- gas-phase protolysis SiH(N(CH3)2)3 + HBr → SiHBr(N(CH3)2)2 + HN(CH3)2: ωB97M-V//ωB97X-D3(BJ) (remark: this method missed its lab check on activation energies) enthalpy of the singlet transition state for step 2 of 2 relative to the separated reactants at 298 K -19.9 kJ/mol
- gas-phase oxidative addition Rh(MeCp) + CH4 → RhH(MeCp)(CH3): PBE0-D3(BJ)//ωB97X-D3(BJ) (remark: the same calculation in ωB97M-V missed its lab check on activation energies) enthalpy of the singlet transition state for step 2 of 2 relative to the separated reactants at 298 K -1.8 kJ/mol
- the gas-phase protolysis Ta(NH2)I4 + NH3 → Ta(NH2)2I3 + HI: CCSD(T)//ωB97X-D3(BJ) (remark: the same calculation in ωB97M-V missed its lab check on activation energies; its basis overbinds saddles with such heavy atoms, so the barrier is probably too low) enthalpy of the singlet transition state for step 2 of 2 relative to the separated reactants at 298 K 21.6 kJ/mol
- gas-phase ligand exchange Ru(acac)3 + BH3 → RuH(acac)2 + BH2OC(CH3)(CHC(CH3)(O)), acac: acetylacetonate: PBE0-D3(BJ)//ωB97X-D3(BJ) (remark: not checked against measurements) relative enthalpy of the transition state at 298 K, doublet path, step 1/2, versus separated reactants -27.0 kJ/mol
- the gas-phase silylation In(CH3)3 + Si2Cl6 → In(SiCl3)(CH3)2 + SiCl3CH3: r2SCAN-D4//ωB97X-D3(BJ) (remark: not checked against measurements; a lower saddle may exist) enthalpy of the singlet transition state for step 2 of 2 relative to the separated reactants at 298 K 38.8 kJ/mol
- the gas-phase ligand exchange Pt(acac)2 + SiH(CH3)3 → PtH(acac) + Si(CH3)3(OC(CH3)(CHC(CH3)(O))), acac: acetylacetonate: ωB97M-V//ωB97X-D3(BJ) (remark: not checked against measurements) enthalpy of the singlet transition state for step 2 of 2 relative to the separated reactants at 298 K 48.9 kJ/mol